Mo(110)-(2×1) with 0.5 ML of O in threefold hollow sites, F atom (bonded to 2 Mo of the surface; F-surface Mo 2.09 to 2.12 Å; one of 2 alike) of reacted NF3 (split into N (on Mo) and 3 × F (on Mo)), coverage = 0.89/nm2 by r2SCAN on r2SCAN+rVV10 geometries (remark: other products may be lower) -> Bader charge of F (ground state) -0.68 e, Bader charge of F (with the core hole, counting its charge) -0.04 e, adsorbate's gain of Bader electrons with the core hole (which overstates the charge transfer) 0.39
am-Al2O3 with a surface OH concentration of 7.2 per nm², O atom (in C2F3O2; bonded to C, and to Al of the surface) of reacted CF3COOH (split into C2F3O2 (on Al) and H (on O)), coverage = 0.90/nm2 by r2SCAN+rVV10 (remark: one small patch, and a learned potential made the glass; the surface is metastable, as it has a lower form; other products may be lower) -> bond length O-C 1.26 Å, bond length O-Al (to the surface) 1.87 Å, height above the adsorbate-free surface's top heavy atom 0.0 Å
gaseous WOS⁻, quartet, anion of: oxosulfidotungsten by ωB97X-D3(BJ) -> Hirshfeld charge on the W atom 0.06 e, Hirshfeld charge on the O atom -0.47 e, Hirshfeld charge on the S atom -0.59 e, Hirshfeld spin population on the W atom 2.94, Hirshfeld spin population on the O atom 0.01, Hirshfeld spin population on the S atom 0.05
aqueous conversion of [Sc(SO4)(H2O)5]⁺ (pentagonal bipyramidal, singlet, ligand bound by 2 sulfuryl O) to [Sc(SO4)(H2O)7]⁺ (square antiprismatic, singlet, ligand bound by 1 sulfuryl O), balanced by liquid water; ligand, in any protonation state: sulfate by PBE0-D3(BJ)/SMD//B3LYP-D4 with no outer waters (remark: not checked against measurements) -> standard Gibbs energy change at 25 °C 32.1 kJ/mol
TaSi2 thermal ALD with alternating TaBr5 and SiH4 pulses, TaBr5 first, on Si-terminated TaSi2(10-12), doses: 10 Pa for 2 s then 100 Pa for 10 s, with 5 s purges by a mean-field microkinetic model on optB88-vdW//rev-vdW-DF2 (worse than guessing on published processes) (remark: this model missed its lab check; some by-products' volatility is assumed; saturation is unsure, as dense layers rebuild the surface; no growth of TaSi2; that may be false, as this functional puts deposition too far uphill; the outcome rests on a by-product's vapour pressure, which is very unsure) -> net Si growth per cycle (200 °C) 0.14 atoms/nm², net Ta growth per cycle (200 °C) 0.067 atoms/nm²
wurtzite GaN [#186], Si–vacancy defect pair (Si_Ga–V_N), net spin moment: 0 μB for charge +2, 1 μB for charge +1 by DD-r2SCAN + one-dimensional multiphonon theory with HSE06 coupling (remark: the pair isn't bound at some charges; such values missed their lab check badly, and real capture can be far faster) -> direct multiphonon capture cross-section at 300 K (electron capture at charge +2) 3.4e-15 cm²
Ru in place of one Sc atom in the top plane of the Sc-terminated ScSi(010) surface, axes c < a < b by rev-vdW-DF2 (remark: this method missed its lab check on pure metals; reference state: run without spin, though it may be magnetic) -> segregation energy (from the like site 4.8 Å deep, negative if this site is favored) -0.41 eV
β-Si3N4, B–C defect pair (B_Si–C_Si), charge 0, spin 1/2, about C1 symmetry, nucleus: N with 3 Si at 1.73 Å, 2.8 Å from the atom with the most spin by PBEsol on HSE06 geometries -> isotropic ¹⁴N hyperfine coupling a 0.68 MHz, axial ¹⁴N hyperfine coupling b (A∥ = a + 2b) 1.24 MHz, quadrupole coupling eQVzz/h of ¹⁴N -2.15 MHz, net spin on the atom (in its Voronoi cell) 0.020 electrons
dimerized Ge(100) slab (2×1 reconstruction, one terminal H per dimer atom), band of the antisymmetric Mo-O stretch of O bonded to Mo (one mode per cell) at the reacting site after the step Ge-H* + MoO2Cl2 → Ge-MoO2Cl* + HCl, 1.3 nm² surface cell by rev-vdW-DF2 (remark: the product may have lower forms) -> harmonic wavenumber 938 cm-1
polar o-ZrO2 co-doped on the cation sublattice with Ca (3.12%) and Mo (3.12%), mechanically free, single Zr30CaMoO64 SQS, monodomain, long axis as 1, polarization as 3, sign of P taken from the fluorite reference by GGA-PBEsol (remark: not checked against measurements) -> elastic constant C44 78 GPa, elastic constant C55 78 GPa, elastic constant C66 113 GPa
SiBr4 adsorbed at the bare (110) facet of NiAl, coverage 1.08 per nm², reacted: split into SiBr3 (on Al and Ni) and Br (on Al and Ni), 1 Br-Si bond opened by r2SCAN+rVV10 (remark: this method missed its lab check; other products may be lower) -> reactive adsorption energy from the gas (negative if exothermic) -2.12 eV
AlCl3 adsorbed at the bare (110) facet of RuAl, undissociated, 1.00 molecules/nm² by r2SCAN+rVV10 (remark: this method missed its lab check; counts from the monomer, though the vapour can be largely dimers; at best metastable, as a reacted form is lower in r2SCAN+rVV10) -> adsorption energy (negative if bound) -2.58 eV
*W(OH)Cl4 → *WOCl4 + *H on t-WSi2(112) (tetragonal phase, Si-terminated) by optB88-vdW//rev-vdW-DF2 (remark: the same calculation in rev-vdW-DF2 missed its lab check; the surface itself rearranges; only an estimate, as no saddle converged) -> activation barrier from the adsorbed reactant 0.92 eV
SiBr2I2 adsorbed on Si-terminated HfSi(210) (axes b < c < a) by RPBE//rev-vdW-DF2 (remark: the same calculation in rev-vdW-DF2 missed its lab check; an adsorbate has partly split; some starts fell apart, so it may be short-lived) -> adsorption energy (negative if bound) -1.27 eV, formation energy (against HBr(g), SiH4(g), HI(g) and H2(g)) -3.74 eV
fcc-Ir(111)/C40-NbSi2(0001) interface, from bottom to top, 3:1 cell coincidence, strain no more than 0.9%, close-packed rows aligned by LAK + Landauer transport (remark: the same calculation in r2SCAN missed its lab check on sharp joins of pure metals; an idealized interface) -> specific resistance 2.40 fΩ m², mean electron reflection probability (incident from the lower Ir) 86.9 %, mean electron reflection probability (incident from the upper NbSi2) 29.1 %, Landauer conductance per area 0.2411 ×10¹⁵ S/m²
ZrO2, polar orthorhombic phase (Pca21), single-domain (001) epitaxial film at +1% in-plane biaxial strain, 1 ∥ long axis, 3 ∥ polarization defined relative to the fluorite phase by LDA (remark: not checked against measurements) -> piezoelectric constant e33 -2.06 C/m², piezoelectric constant e31 -1.64 C/m², piezoelectric constant e32 -1.78 C/m², piezoelectric constant e15 -0.30 C/m², piezoelectric constant e24 0.70 C/m²
amorphous SiO2 surface model (OH coverage = 4.1 nm⁻²), band of the Si-I stretch of I bonded to Si (mixed with the skeletal bend at SiH2 bonded to I and O; one mode per cell) at the reacting site after the step O-H* + SiH2I2 → O-SiH2I* + HI, 1.5 nm² surface cell by GGA-PBEsol (remark: such values missed their lab check in r2SCAN+rVV10; one small patch, and a learned potential made the glass; the product may have lower forms; less sure, as it couples to atoms that were held) -> harmonic wavenumber 351 cm-1
W(C2H4)F5/W(110) adsorption system by RPBE//rev-vdW-DF2 (remark: the same calculation in rev-vdW-DF2 missed its lab check; a bond is so stretched that an adsorbate may be little more than its pieces) -> formation energy (against W(s), CH4(g), HF(g) and H2(g)) -0.60 eV
the gas-phase reaction SiH2Br2 → SiBr2 + H2 by PBE0-D3(BJ) -> magnitude of the transition state's imaginary frequency 1386 cm-1, shortest Si-H distance in the transition state (breaking bond) 1.504 Å, longest Si-H distance in the transition state (breaking bond) 1.679 Å, H-H distance in the transition state (forming bond) 1.199 Å
gaseous YOBr, name: bromooxoyttrium by ωB97M-V//ωB97X-D3(BJ) -> change in the cation's energy on relaxing from the neutral's geometry -0.44 eV, change in the anion's energy on relaxing from the neutral's geometry -0.10 eV
nonpolar orthorhombic Pbcn polymorph of HfO2 at an Ge cation fraction of 25%, fully relaxed, single Hf24Ge8O64 SQS by GGA-PBEsol (remark: not checked against measurements) -> shortest edge of the pseudocubic cell 4.818 Å, middle edge of the pseudocubic cell 5.069 Å, longest edge of the pseudocubic cell 5.561 Å
clean NiSi(010) (Pnma setting, b the shortest axis), Si atom (bonded to 4 H, and to 2 Ni of the surface) of intact adsorbed SiH4, coverage = 0.89/nm2 by PBEsol ΔSCF on r2SCAN+rVV10 geometries (remark: not checked against measurements; the thin slab distorts; the surface is metastable, as it has a lower form; at best metastable, as a reacted form is lower) -> core-level Si 2p3/2 binding-energy shift (relative to Si bonded to 4 H in gaseous SiH4, after adding the adsorbate-free surface's work function) -2.18 eV
Si at the fcc Cu Σ5 (210)[001] symmetric tilt GB, one solute per 0.86 nm² of boundary area by r²SCAN (remark: not checked against measurements) -> free-surface segregation energy from a substitutional site in bulk Cu (negative if bound) (solute left where the cleavage finds it) -0.40 eV
4H-SiC, N–O defect pair (N_C–O_i), 4H polytype, charge +1, Cs symmetry, local vibrational mode: the highest of 2, an asymmetric C-O-Si stretch by r²SCAN -> share of the mode's kinetic energy (on the defect's O) 0.68, share of the mode's kinetic energy (on a C 1.42 Å from the defect's O) 0.23, share of the mode's kinetic energy (on a Si 1.59 Å from the defect's O) 0.08, angle of the motion from the c axis (for the defect's O) 70 degrees
rock-salt MgO, C-on-Mg substitution (C_Mg) by HSE -> distance from the C atom to its nearest neighbour, O (charge -2) 1.35 Å, displacement of the C atom from the lattice site (charge -2) 1.51 Å
indium gallium zinc oxide InGaZnO4 [#10], Al–O defect pair (Al_Ga–O_i), Ga and Zn ordered in rows, charge -2, atom: Ga with 5 O at 1.87 to 1.97 Å, 1.9 Å from the defect by PBEsol ΔSCF on r2SCAN geometries (remark: such values missed their lab check, which had only other elements) -> core-level Ga 2p binding-energy shift (relative to the perfect crystal) -1.01 eV
disordered hcp Ru0.5Re0.5 solid solution sheared by half of 1/3[1-100] across (0001), in the absence of segregation by RPBE on r2SCAN geometries (remark: not checked against measurements) -> generalized stacking fault energy 850 mJ/m²
gas-phase reaction PH2(NiPr2) → PH2(NHiPr) + propene by ωB97M(2)//PBE0-D3(BJ) (remark: not checked against measurements) -> reaction enthalpy at 298 K 65.4 kJ/mol
electron-attachment-induced fragmentation of vapor-phase WCl3 into WCl2⁻ and neutral Cl by CCSD(T)//ωB97X-D3(BJ) (remark: not checked against measurements; a ground state's spin is unsure) -> thermochemical threshold energy at 0 K 2.31 eV
N dangling bond (backed by two Si) near the interface of Si3N4 on Si(001), 1.6 Å into the amorphous Si3N4 from interface 1, total charge 0, reaction: N• + H2 → N-H + H by HSE06 + transition-state theory with a kT/h prefactor (remark: one path at one site in one model; the dangling bond's spin starts on another atom; the bonds that change differ from those named; not checked against measurements) -> log10 of the zero-point-corrected forward rate per second (at 125 °C) -2.1, log10 of the zero-point-corrected forward rate per second (at 400 °C) 4.3, log10 of the zero-point-corrected reverse rate per second (at 125 °C) 2.7, log10 of the zero-point-corrected reverse rate per second (at 400 °C) 7.1
hexagonal La2O3, vacancy–H defect pair (V_La–H_i), minimum-energy configuration at every charge state by HSE (remark: not checked against measurements) -> change in formation energy at a hydrostatic volume change of -1.5% (charge -2, Fermi level at the valence band top) 65 meV, change in formation energy at a hydrostatic volume change of +1.5% (charge -2, Fermi level at the valence band top) -89 meV, change in formation energy at -2% biaxial strain in the (001) plane (charge -2, Fermi level at the valence band top) -24 meV, change in formation energy at +2% biaxial strain in the (001) plane (charge -2, Fermi level at the valence band top) -367 meV, change in formation energy at -1% strain under uniaxial stress along [100] in the most favourable orientation (charge -2, Fermi level at the valence band top) -79 meV, change in formation energy at +1% strain under uniaxial stress along [100] in the most favourable orientation (charge -2, Fermi level at the valence band top) -60 meV
FSG (SiOF) with 7 at.% F (modeled as Si36F8O68), reaction Si-F + H2O → Si-OH + HF of one molecule with one Si-F bond, at one 1.58 Å Si–F bond selected for a low product energy, attacked Si coordinated by 1 F and 3 O, leaving F by 1 Si by r2SCAN+rVV10 (remark: barely checked against measurements; the glass is a bond-switching model; probably about 0.2 eV too low, to judge by coupled cluster on molecules) -> transition-state energy (relative to the free gas and the empty glass) 0.95 eV, activation barrier (from the molecule's lowest state beside the bond) 1.52 eV